{"compound": "Ba3CaSi8", "space_group": "R32", "method": "HSE", "transverse speed of sound in a polycrystal [km/s]": 3.155, "elastic Debye temperature [K]": 359.7}
{"compound": "Bi3K3SSe3Te2", "space_group": "Cm", "method": "GGA-PBEsol", "transverse speed of sound in a polycrystal [km/s]": 1.801, "elastic Debye temperature [K]": 189.1}
{"compound": "AlBN2", "space_group": "Pmc21", "method": "GGA-PBEsol", "transverse speed of sound in a polycrystal [km/s]": 7.035, "elastic Debye temperature [K]": 1159}
{"compound": "indium gallium nitride InGaN2", "space_group": "P-4m2", "method": "GGA-PBEsol", "transverse speed of sound in a polycrystal [km/s]": 3.336, "elastic Debye temperature [K]": 467.9}